Sc<sub>6</sub>MgTe<sub>2</sub> (P-62m) by r²SCAN -> cell volume per atom 23 A^3/atom
EuY<sub>3</sub>S<sub>6</sub> (P2<sub>1</sub>/m) by r²SCAN -> cell volume per atom 24 A^3/atom
Na4YbGe2Se6 (C2) by r²SCAN -> cell volume per atom 25 A^3/atom
Rh<sub>6</sub>ZnGa<sub>5</sub> (Cmmm) by r²SCAN -> cell volume per atom 13 A^3/atom